Calculations on the Pd(001)/P4mm-PbTiO3(001)/Pd(001) junction in short circuit (16 cation planes thick, ending in TiO2 below and PbO above, fcc Pd strained to fit the film, abrupt single-domain model, polarized away from the top interface, at the interface that the polarization points toward) with r2SCAN+rVV10 (remark: not checked against measurements) yield an O(film)–Pd(electrode) contacts per unit interface area of 13.3 per nm², a shortest O(film)–Pd(electrode) distance of 2.23 angstrom, a mean contact distance d(O_film–Pd_electrode) of 2.23 angstrom, a Ti(film)–Pd(electrode) contacts per unit interface area of 26.6 per nm², a shortest Ti(film)–Pd(electrode) distance of 2.82 angstrom and a mean contact distance d(Ti_film–Pd_electrode) of 2.82 angstrom.